## surface reaction SiHCH₃_ads → CH₃_ads + SiH_ads over Ru(0001)
harmonic transition-state theory on r2SCAN+rVV10//rev-vdW-DF2 results
remark: the same calculation in rev-vdW-DF2 missed its lab check on barriers; a bond is so stretched that an adsorbate may be little more than its pieces; the barrier may be far too high, as the path may not begin at the reactant's lowest pose
log10 of the forward rate constant in s⁻¹ at 200 °C: 0.2
log10 of the forward rate constant in s⁻¹ at 300 °C: 2.3
log10 of the forward rate constant in s⁻¹ at 400 °C: 3.8

## fragmentation of surface-bound Ir(cyclo[C(CH₂)CHCHCHCH])(chd) into Ir(chd) and cyclo[C(CH₂)CHCHCHCH] adsorbates on iridium (211), chd: 1,3-cyclohexadiene
harmonic transition-state theory on rev-vdW-DF2 results
remark: this method missed its lab check on barriers; a pose with a barely broken bond is lower; an earlier saddle may be higher
log10 of the forward rate constant in s⁻¹ at 200 °C: 11.9
log10 of the forward rate constant in s⁻¹ at 300 °C: 12.2
log10 of the forward rate constant in s⁻¹ at 400 °C: 12.4

## CH₃Cl_ads → CH₃_ads + Cl_ads on aluminum-terminated RuAl(100)
harmonic transition-state theory on optB88-vdW//rev-vdW-DF2 results
remark: the same calculation in rev-vdW-DF2 missed its lab check on barriers
log10 of the forward rate constant in s⁻¹ at 200 °C: 11.0
log10 of the forward rate constant in s⁻¹ at 300 °C: 11.4
log10 of the forward rate constant in s⁻¹ at 400 °C: 11.7
log10 of the reverse reaction rate per site in s⁻¹ at unit coverages and 300 °C: -10.2
log10 of the probability of reaction per surface impingement from the gas at 300 °C: -0.3

## reaction Rh(Cp)* + H* → Rh* + CpH* on Rh(111)
harmonic transition-state theory on optB88-vdW//rev-vdW-DF2 results
remark: the same calculation in rev-vdW-DF2 missed its lab check on barriers; the path may rise further; a lower path, on which other bonds change too, may exist; only an estimate, as no saddle converged
log10 of the forward rate constant in s⁻¹ at 200 °C, per site at unit coverages: -3.7
log10 of the forward rate constant in s⁻¹ at 300 °C, per site at unit coverages: -0.7
log10 of the forward rate constant in s⁻¹ at 400 °C, per site at unit coverages: 1.4
log10 of the reverse reaction rate per site in s⁻¹ at unit coverages and 300 °C: 7.1

## reaction AlCpCl2* → AlCpCl* + Cl* on Al/Rh-terminated RhAl(110)
harmonic transition-state theory on r2SCAN+rVV10//rev-vdW-DF2 results
remark: the same calculation in rev-vdW-DF2 missed its lab check on barriers
log10 of the forward rate constant in s⁻¹ at 200 °C: 10.1
log10 of the forward rate constant in s⁻¹ at 300 °C: 10.5
log10 of the forward rate constant in s⁻¹ at 400 °C: 10.8
log10 of the reverse reaction rate per site in s⁻¹ at unit coverages and 300 °C: 9.2
log10 of the probability of reaction per surface impingement from the gas at 300 °C: 0.0

## CHCHC* → CHC* + CH* on the Al-terminated γ-TiAl (110) surface
harmonic transition-state theory on RPBE//rev-vdW-DF2 results
log10 of the forward rate constant in s⁻¹ at 200 °C: 7.8
log10 of the forward rate constant in s⁻¹ at 300 °C: 8.7
log10 of the forward rate constant in s⁻¹ at 400 °C: 9.4
log10 of the reverse reaction rate per site in s⁻¹ at unit coverages and 300 °C: 4.3

## the reaction iPr-dad* → 2 CH3CH(CH3)NCH* on Al/Ni-terminated NiAl(110), iPr-dad: 1,4-diisopropyl-1,4-diazabutadiene
harmonic transition-state theory on rev-vdW-DF2 results
remark: this method missed its lab check on barriers
log10 of the forward rate constant in s⁻¹ at 200 °C: 4.7
log10 of the forward rate constant in s⁻¹ at 300 °C: 6.1
log10 of the forward rate constant in s⁻¹ at 400 °C: 7.1
log10 of the reverse reaction rate per site in s⁻¹ at unit coverages and 300 °C: 5.7
log10 of the probability of reaction per surface impingement from the gas at 300 °C: 0.0

## CHCHCHCHCHO(a) → CHCCHCHCHO(a) + H(a) on the Mo(110) facet
harmonic transition-state theory on rev-vdW-DF2 results
remark: this method missed its lab check on barriers
log10 of the forward rate constant in s⁻¹ at 200 °C: 10.9
log10 of the forward rate constant in s⁻¹ at 300 °C: 11.4
log10 of the forward rate constant in s⁻¹ at 400 °C: 11.8
log10 of the reverse reaction rate per site in s⁻¹ at unit coverages and 300 °C: 4.1

## formation of NH* and OH* from NH₂* and O* on the Si-terminated (021) surface of C49-TiSi₂ (lattice constants a < c < b)
harmonic transition-state theory on RPBE//rev-vdW-DF2 results
log10 of the forward rate constant in s⁻¹ at 200 °C, per site at unit coverages: 5.4
log10 of the forward rate constant in s⁻¹ at 300 °C, per site at unit coverages: 6.7
log10 of the forward rate constant in s⁻¹ at 400 °C, per site at unit coverages: 7.6
log10 of the reverse reaction rate per site in s⁻¹ at unit coverages and 300 °C: 10.9

## AlH(CH₃)₂I* + Cu* -> AlH(CH₃)I* + Cu(CH₃)* step on the Al-terminated θ-CuAl₂(001) slab
harmonic transition-state theory on RPBE//rev-vdW-DF2 results
remark: the surface itself rearranges; the saddle is only one stage's, and another may be higher; DFT didn't follow the whole path
log10 of the forward rate constant in s⁻¹ at 200 °C, per site at unit coverages: 6.8
log10 of the forward rate constant in s⁻¹ at 300 °C, per site at unit coverages: 7.7
log10 of the forward rate constant in s⁻¹ at 400 °C, per site at unit coverages: 8.4

## the reaction CH3NHCH2* → CH3NHCH* + H* on W(110)
harmonic transition-state theory on RPBE//rev-vdW-DF2 results
log10 of the forward rate constant in s⁻¹ at 200 °C: 8.6
log10 of the forward rate constant in s⁻¹ at 300 °C: 9.4
log10 of the forward rate constant in s⁻¹ at 400 °C: 10.0
log10 of the reverse reaction rate per site in s⁻¹ at unit coverages and 300 °C: 4.6

## HCO_ads → CO_ads + H_ads on aluminum-terminated Al₃Ti(110)
harmonic transition-state theory on rev-vdW-DF2 results
remark: this method missed its lab check on barriers
log10 of the forward rate constant in s⁻¹ at 200 °C: 9.3
log10 of the forward rate constant in s⁻¹ at 300 °C: 10.1
log10 of the forward rate constant in s⁻¹ at 400 °C: 10.7
log10 of the reverse reaction rate per site in s⁻¹ at unit coverages and 300 °C: 8.3